{"formula": "ferroelectric Pca2_1 Hf0.5Zr0.5O2(001) film sandwiched between W(110) electrodes under short-circuit conditions", "case": "8 cation planes thick, ordered alloy, bcc W strained to fit the film, abrupt single-domain model, polarization counted from cubic fluorite, with Mg in place of all the outermost cations and 1 O removed for each outermost cation at its top interface, at the bottom electrode", "xc": "LDA on r²SCAN+rVV10 geometries", "remark": "the same calculation in r2SCAN+rVV10 missed its lab check; includes any change in the interface's bonding", "change in the interfacial barrier EC − EF on ferroelectric switching (P away from minus toward the electrode) [eV]": -0.28}
{"formula": "clean Mo(110)", "case": "C atom (bonded to 3 H and N; one of 8 alike) of intact adsorbed Ti(NMe2)4, adsorbate coverage of 0.89 per nm²", "xc": "r²SCAN ΔSCF on r²SCAN+rVV10 geometries", "remark": "not checked against measurements", "initial-state part of the C 1s shift (relative to C bonded to 3 H and N in gaseous Ti(NMe2)4, a mean over 8 such atoms, after adding the adsorbate-free surface's work function) [eV]": 1.69}
{"formula": "clean Ir(111)", "case": "band of the antisymmetric C-H stretch of CH2 bonded to C and Ir (one mode per cell) at the reacting site before the step Et* + H* → C2H6 (earlier: C2H6 dissociates at a bond to H), supercell cross-section 1.0 nm²", "xc": "r²SCAN+rVV10", "remark": "not checked against measurements", "IR intensity per cell with the field normal to the surface [km/mol]": 0.1}
{"formula": "amorphous ternary oxide containing indium and zinc in a mole ratio of 2 to 1", "case": "O atom (bonded to 3 In at 2.09 to 2.11 Å), pristine, quenched model 4", "xc": "r²SCAN with semicore states", "remark": "such values missed their lab check; a learned potential made the glass", "¹⁷O C_Q [MHz]": 4.46}
{"formula": "the aqueous cleavage of the Si-C bond of SiF3-CH2Cl (a cluster model of a low-k film, as made or after a plasma) by HF2⁻", "case": "3 further explicit waters, etchant at 1 mol/L, associative path", "xc": "DLPNO-CCSD(T)/CBS//B3LYP-D4 plus ωB97M-V/SMD solvation", "remark": "this method missed its lab check", "Gibbs free energy of association of the separated reactants into the reactant complex at 25 °C [kJ/mol]": 30.0, "free energy of intermediate 1 (adduct) at 25 °C with respect to the separated reactants [kJ/mol]": -12.2, "Gibbs free energy of TS2 (Si–F bond formation with H transfer) relative to the separated reactants at 25 °C [kJ/mol]": 10.0, "relative free energy at 25 °C of the adduct formed as the second intermediate, with the sum of the isolated reactants set to zero [kJ/mol]": -0.1, "Gibbs energy of the third transition state relative to the separated reactants (Si-C breaks and 2 H transfers, 25 °C) [kJ/mol]": 81.5, "free energy of the product complex with respect to the isolated reactants at 25 °C [kJ/mol]": -147.6}
{"formula": "the aqueous cleavage of the Si-As bond of SiH2(OH)-AsH2 (a cluster model of arsenic-doped silicon) by HF with H3O⁺", "case": "3 further explicit waters, etchant at 1 mol/L, its parts already together, associative path", "xc": "ωB97M-V/SMD//B3LYP-D4", "remark": "this method missed its lab check; the change with temperature is unreliable", "ΔG‡ at 80 °C (maximum rise in G from the reactants or any prior minimum) [kJ/mol]": 63.4, "log10 of the pseudo-first-order Eyring rate constant per bond in s⁻¹ at 80 °C and 1 mol/L preassociated etchant": 3.5}
{"formula": "rock-salt magnesium oxide", "case": "Sc-F pair (Sc_Mg–F_O), lowest-energy structure taken separately for each charge", "xc": "DD-r²SCAN", "remark": "the spin is unsure; not checked against measurements", "relaxation volume in charge state 0 [Å3]": 12.9}
{"formula": "zinc-blende GaAs", "sg": "F-43m", "case": "Si on As's site next to a vacancy of As, charge -1, spin 1/2, about C1 symmetry, nucleus: Si with 4 Ga at 2.35 to 2.41 Å, part of the defect, 4.6 Å from the atom with the most spin", "xc": "PBEsol on HSE06 geometries", "remark": "this charge is never the stable one; the isotropic part lacks core polarization", "²⁹Si isotropic hyperfine coupling constant [MHz]": 0.20, "axial spin-dipolar term b of the ²⁹Si A-tensor (A∥ = a_iso + 2b) [MHz]": -0.36}
{"formula": "isolated slab with 5 metal-atom layers built from bulk ferroelectric Pca21 ZrO2 in the (101) orientation", "case": "polar axis along c, clean surfaces", "xc": "r²SCAN+rVV10", "remark": "not checked against measurements; it may have no barrier to the lower form; only metastable", "mean Bader charge of the cations in cation layer 1 from the face the polarization points toward [e]": 2.58, "mean Bader charge of the cations in cation layer 2 from the face the polarization points toward [e]": 2.65, "mean Bader charge of the cations in cation layer 3 from the face the polarization points toward [e]": 2.67, "mean Bader charge of the cations in cation layer 4 from the face the polarization points toward [e]": 2.67, "mean Bader charge of the cations in cation layer 5 from the face the polarization points toward [e]": 2.60}
{"formula": "clean Ru(0001)", "case": "band of the symmetric Ru-Al stretch of Al bonded to two C and three Ru (mixed with the motion of the slab's own bonds; one mode per cell) at the reacting site after the step AlMe3 → AlMe2* + Me*, supercell cross-section 1.0 nm²", "xc": "rev-vdW-DF2", "remark": "not checked against measurements; the product may have lower forms", "IR intensity per cell with the field normal to the surface [km/mol]": 3.2}
{"formula": "bixbyite lanthana", "case": "Nb replacing La, Wyckoff position 24d, coordinated by 6 O at an average distance of 2.45 Å", "xc": "DD-RSH-CAM", "remark": "a charge may not be stable", "emission linewidth at 300 K for hole capture by the +1 charge state [eV]": 0.77}
{"formula": "alpha-quartz SiO2", "sg": "P3221", "case": "Ga on Si's site next to interstitial Li, charge -1, spin 1/2, about C1 symmetry, nucleus: Si with 4 O at 1.58 to 1.64 Å, 3.39 Å from the atom with the most spin", "xc": "HSE06", "remark": "this charge is never the stable one", "integrated spin magnetization in the atom's Voronoi volume [electrons]": 0.003, "spin-up minus spin-down s occupation in the atom's PAW sphere [electrons]": 0.002, "site-projected net spin of p character (PAW sphere) [electrons]": 0.001}